Calculated properties

Crystal	Symmetry	System	Functional	Remark	mh* (harmonic average over directions) [m_0]
GaInSc2O6	R3, No. 146	R3 order with 67% unlike pairs	r2SCAN meta-GGA	doubtful	2.266